Computed values

Bi₄S₃Te₃ (R3m), lead replacing bismuth
functional: a hydrogen-like model (on r2SCAN+rVV10's band mass)
remark: a hydrogen-like estimate
EA − E_VBM of the defect (HSE06): 0.01 eV
deepest defect level from the nearest band edge (HSE06): 0.01 eV

As₃GeInZn (Cm), zinc on the germanium site
functional: a hydrogen-like model (on r2SCAN+rVV10's band mass)
remark: a hydrogen-like estimate
EA − E_VBM of the defect (HSE06): 0.05 eV
deepest defect level from the nearest band edge (HSE06): 0.12 eV

beta-Si3N4 (P63/m), O on N's site
functional: the study of a defect in HSE06 (with r2SCAN's lattice and size correction)
EA − E_VBM of the defect (HSE06): 3.97 eV
deepest defect level from the nearest band edge (HSE06): 1.80 eV
dopant donor level below the CBM (HSE06): 1.80 eV

magnesium thioaluminate (R3̄m), bromine replacing sulfur
functional: the study of a defect in HSE06 (with r2SCAN+rVV10's lattice and size correction)
EA − E_VBM of the defect (HSE06): 2.46 eV
deepest defect level from the nearest band edge (HSE06): 0.57 eV
ionisation energy of the Br donor (E_CBM − ED) from HSE06: 0.57 eV

DyS₂Tl (R3̄m), hydrogen in an interstitial position
functional: the study of a defect in HSE06 (with r2SCAN+rVV10's lattice and size correction)
remark: 4f levels left out
EA − E_VBM of the defect (HSE06): 1.01 eV
deepest defect level from the nearest band edge (HSE06): 1.00 eV
EC − ED of interstitial hydrogen (HSE06): 1.00 eV
H⁺ interstitial formation energy at the valence band edge with respect to gas-phase H₂ (HSE06 hybrid functional): 0.97 eV

Cd₂HgSe₃ (Cc), copper replacing mercury
functional: the study of a defect in HSE06 (with r2SCAN+rVV10's lattice and size correction)
EA − E_VBM of the defect (HSE06): 0.41 eV
deepest defect level from the nearest band edge (HSE06): 0.41 eV

As₂₆Ga₂₇N (P1), chromium replacing gallium
functional: the study of a defect in HSE06 (in r2SCAN's lattice)
EA − E_VBM of the defect (HSE06): 0.56 eV
deepest defect level from the nearest band edge (HSE06): 0.50 eV

Cd₂O₁₄P₄Si (C2/c), sulfur replacing phosphorus
functional: the study of a defect in HSE06 (with r2SCAN's lattice and size correction)
EA − E_VBM of the defect (HSE06): 3.90 eV
deepest defect level from the nearest band edge (HSE06): 2.35 eV
dopant donor level below the CBM (HSE06): 2.35 eV

Cu2Ga2Te3S (C2), interstitial N
functional: the study of a defect in HSE06 (with r2SCAN+rVV10's lattice and size correction)
EA − E_VBM of the defect (HSE06): 0.83 eV
deepest defect level from the nearest band edge (HSE06): 0.72 eV

ZrSe2 (P-3m1), Mo on Zr's site
functional: the study of a defect in HSE06 (with r2SCAN+rVV10's lattice and size correction)
EA − E_VBM of the defect (HSE06): 0.21 eV
deepest defect level from the nearest band edge (HSE06): 0.21 eV

Cu₂HgS₃SnTe (Cm), copper vacancy
functional: a hydrogen-like model (on r2SCAN's band mass)
remark: a hydrogen-like estimate
EA − E_VBM of the defect (HSE06): 0.14 eV
deepest defect level from the nearest band edge (HSE06): 0.14 eV

O₁₃P₂Te₄ (P2₁/c), fluorine replacing oxygen
functional: the study of a defect in HSE06 (with r2SCAN+rVV10's lattice and size correction)
EA − E_VBM of the defect (HSE06): 3.03 eV
deepest defect level from the nearest band edge (HSE06): 1.48 eV
dopant donor level below the CBM (HSE06): 1.48 eV

Ge₃SnTe₄ (R3m), magnesium in an interstitial position
functional: a hydrogen-like model (on r2SCAN+rVV10's band mass)
remark: a hydrogen-like estimate
EA − E_VBM of the defect (HSE06): 0.00 eV
deepest defect level from the nearest band edge (HSE06): 0.00 eV

Ag3Ge5P6 (I-43m), interstitial H
functional: the study of a defect in HSE06 (with r2SCAN's lattice and size correction)
EA − E_VBM of the defect (HSE06): 0.89 eV
H⁺ interstitial formation energy at the valence band edge with respect to gas-phase H₂ (HSE06 hybrid functional): 0.89 eV

2H-molybdenum disulphide (P6₃/mmc), zinc replacing molybdenum
functional: the study of a defect in HSE06 (with r2SCAN+rVV10's lattice and size correction)
EA − E_VBM of the defect (HSE06): 0.28 eV
deepest defect level from the nearest band edge (HSE06): 0.30 eV

HfSSe₂ (P2₁/m), hafnium vacancy
functional: the study of a defect in HSE06 (with r2SCAN+rVV10's lattice and size correction)
EA − E_VBM of the defect (HSE06): 0.80 eV